Computed values

In the lab, MnAl3 (phase not stated) shows a formation enthalpy of -15.3 kcal/mol (298 K). hexagonal MnAl₃ (P6̄m2, #187) was studied in r²SCAN, where its enthalpy of formation equals -0.16 eV per atom. tetragonal TaCo₄Al₃ (I4/mmm, #139) was studied in r²SCAN, where its enthalpy of formation equals -0.49 eV per atom. orthorhombic BaGeSe₃ (Cmce, #64) was studied in r2SCAN+rVV10, where its enthalpy of formation equals -1.18 eV per atom. rhombohedral AgSn₄Se₈ (R3̄m, #166) was studied in r2SCAN+rVV10, where its enthalpy of formation equals -0.41 eV per atom. RbDy2Ag3Te5 (Cmcm) was studied in r2SCAN+rVV10, where its enthalpy of formation equals -1.03 eV per atom. monoclinic Rb₂AsCl₅ (P2₁/c, #14) was studied in r2SCAN+rVV10, where its enthalpy of formation equals -1.62 eV per atom. Within PBEsol, Sc3P2 (Pnma) is found to have an enthalpy of formation of -1.33 eV per atom. Within r²SCAN, CoAlSi (P21/m) is found to have an enthalpy of formation of -0.36 eV per atom. tetragonal Ba₂Sr₂As₂O (I4/mmm, #139) was studied in r²SCAN, where its enthalpy of formation equals -1.88 eV per atom. Within r²SCAN, orthorhombic HfVW (Cmcm, #63) is found to have an enthalpy of formation of -0.10 eV per atom. Within r²SCAN, shandite-type Pd₃Tl₂S₂ is found to have an enthalpy of formation of -0.42 eV per atom. tetragonal Ga₃AlP₄ (I4̄2m, #121) was studied in HSE06, where its enthalpy of formation equals -0.57 eV per atom. Within r²SCAN, rhombohedral K₂Zr(BO₃)₂ (R3̄m, #166) is found to have an enthalpy of formation of -2.85 eV per atom. Within r2SCAN+D4, monoclinic C₁₄H₁₂O₃N₄ (P2₁, #4) is found to have an enthalpy of formation of -0.08 eV per atom. Within r2SCAN+U, triclinic Li₈Fe₄O₁₁ (P1, #1) is found to have an enthalpy of formation of -1.89 eV per atom. orthorhombic Co₃Ga₂Sn₂ (Immm, #71) was studied in r²SCAN, where its enthalpy of formation equals 0.01 eV per atom.